With GGA-PBEsol, we obtain for tetragonal Ca2 H5 Ir1 in I4mm, no. 107 a conduction-band effective mass of 0.62 mₑ.
Calculations on triclinic Al4 H4 S3 Se1 in P1, no. 1 with optB88-vdW (remark: doubtful: the cell isn't fully relaxed) yield a conduction-band effective mass of 0.78 mₑ.
With GGA-PBEsol, we obtain for monoclinic Mg2 O1 S3 in P2₁, no. 4 a conduction-band effective mass of 1.16 mₑ.
Calculations on monoclinic Cl1 S1 Tl3 in C2/m, no. 12 with r²SCAN yield a conduction-band effective mass of 0.39 mₑ.
With GGA-PBEsol, we obtain for Cs2CrF5 in P4/mmm (remark: doubtful) a conduction-band effective mass of 1.41 mₑ.
Calculations on rhombohedral As3 Ga3 In2 P2 in R3m, no. 160 with HSE yield a conduction-band effective mass of 0.07 mₑ.
Calculations on tetragonal Au1 Cu1 Li1 P1 Se4 in I4̄, no. 82 with GGA-PBEsol yield a conduction-band effective mass of 0.09 mₑ.
With r²SCAN, we obtain for rhombohedral F6 La1 Rh1 in R3̄, no. 148 (remark: doubtful) a conduction-band effective mass of 2.15 mₑ.
Calculations on trigonal Lu1 O6 Sb1 Zr1 in P312, no. 149 with GGA-PBEsol yield a conduction-band effective mass of 0.45 mₑ.
With MS-B86bl, we obtain for rhombohedral Al1 F6 Li2 Na1 in R3̄, no. 148 a conduction-band effective mass of 0.64 mₑ.
Calculations on rhombohedral La1 Rb1 Se2 in R3̄m, no. 166 with GGA-PBEsol yield a conduction-band effective mass of 0.60 mₑ.
Calculations on CdIn4Sb4Se in R3m with HSE (remark: doubtful: the gap is so narrow that the bands may be inverted) yield a conduction-band effective mass of 0.02 mₑ.
With AM05, we obtain for InAl2P2Sb in Cm (remark: doubtful) a conduction-band effective mass of 0.36 mₑ.
With HISS, we obtain for cubic Cl6 Cs2 Ge1 Zn1 in Fm3̄m, no. 225 (remark: doubtful: the cell's symmetry or starting geometry may have kept it from a lower structure) a conduction-band effective mass of 0.32 mₑ.
With PBEsol+U, we obtain for trigonal S1 Se4 Te1 Zn6 in P3m1, no. 156 a conduction-band effective mass of 0.11 mₑ.
Calculations on NaGaSnO4 in I-4 with GGA-PBEsol yield a conduction-band effective mass of 0.39 mₑ.